When Ca2LaS3 in P-3m1, no. 164 is calculated with RPA@r2SCAN, the energy of formation is -2.41 eV/atom.
When HfAuAg2 in I4/mmm, no. 139 is calculated with MS-B86bl, the energy of formation is -0.20 eV/atom.
When SnSi3S8 in P-4, no. 81 is calculated with DFT-r2SCAN, the energy of formation is -0.67 eV/atom.
We ran DFT (LDA) on Nb2Co3Ni3 in C222 and found that its energy of formation is -0.22 eV/atom.
We ran PBEsol+D3 on AgCuIn2Se4 in I-42m (remark: doubtful: it includes the strain energy of another functional's geometry) and found that its energy of formation is -0.38 eV/atom.
When Ga2Ge in C2/m is calculated with DFT (LDA) (remark: doubtful: it includes the strain energy of another functional's geometry), the energy of formation is 0.13 eV/atom.
When zircon-type ScPO4 in I41/amd, no. 141 is calculated with SCAN+rVV10, the energy of formation is -3.30 eV/atom.
We ran DFT-r2SCAN on Lu2C3N6 in C2/m, no. 12 and found that its energy of formation is -0.93 eV/atom.
We ran PET-MAD-S 1.6 (machine-learned potential) on SrSn2As2 in R-3m, no. 166 and found that its energy of formation is -0.62 eV/atom.
We ran rSCAN on LiSbS in P21/m, no. 11 (remark: doubtful: it includes the strain energy of another functional's geometry) and found that its energy of formation is -0.85 eV/atom.
When LaOs2B2 in Fddd, no. 70 is calculated with DFT-r2SCAN, the energy of formation is -0.52 eV/atom.
When Sr3HgF8 in Pm-3m, no. 221 is calculated with DFT-r2SCAN, the energy of formation is -3.59 eV/atom.
We ran DFT-PBEsol on NaLi2LaP2 in P-3m1, no. 164 and found that its energy of formation is -0.94 eV/atom.
When ZrTaHf2 in Fm-3m is calculated with DFT-r2SCAN, the energy of formation is 0.20 eV/atom.
When MgAu5Al in P4/mmm is calculated with DFT-r2SCAN, the energy of formation is -0.37 eV/atom.
When BaCdS2O8 in R-3, no. 148 is calculated with DFT (LDA) (remark: doubtful: it includes the strain energy of another functional's geometry), the energy of formation is -2.17 eV/atom.
When YRuZn2 in I4/mmm, no. 139 is calculated with OFR2 (remark: doubtful: it includes the strain energy of another functional's geometry), the energy of formation is -0.27 eV/atom.
We ran DFT-r2SCAN on NiAlGe in F-43m and found that its energy of formation is -0.42 eV/atom.
We ran DFT-r2SCAN on Ti3Mo in Immm, no. 71 and found that its energy of formation is -0.06 eV/atom.
When KHF2 in R-3m, no. 166 is calculated with SCAN+rVV10, the energy of formation is -2.43 eV/atom. When KHF2 (I4/mcm) is measured, the formation enthalpy is -928.4 kJ/mol (298 K).
When HgCd4Se5 in I-4 is calculated with DFT-PBEsol, the energy of formation is -0.49 eV/atom.
We ran DFT-PBEsol on SrNi3ZnAl in P2/m and found that its energy of formation is -0.27 eV/atom.
We ran DFT-PBEsol on NiAs-type CrTe and found that its energy of formation is 0.07 eV/atom.
We ran PET-OMAD-S (machine-learned potential) on BiScS3 in P21/m, no. 11 and found that its energy of formation is -1.17 eV/atom.